r2SCAN predicts that GdMgB5O10 (P21/c) has a main component Vzz of the EFG tensor at Gd of -21.5 ×10²¹ V/m², an asymmetry parameter of the electric field gradient at Gd of 0.43, a Gd quadrupolar coupling constant CQ (absolute value) of 660 MHz, a highest nuclear quadrupole resonance frequency of gadolinium of 340 MHz, a main component Vzz of the EFG tensor at Mg of 1.69 ×10²¹ V/m² and an asymmetry parameter of the electric field gradient at Mg of 0.38.
r2SCAN predicts that Zr2VIr3 (P63/mmc) has a main component Vzz of the EFG tensor at Zr of 1.82 ×10²¹ V/m², an asymmetry parameter of the electric field gradient at Zr of 0.00, a Zr quadrupolar coupling constant CQ (absolute value) of 7.74 MHz, a highest nuclear quadrupole resonance frequency of zirconium of 2.32 MHz, a main component Vzz of the EFG tensor at V of -4.42 ×10²¹ V/m² and an asymmetry parameter of the electric field gradient at V of 0.00.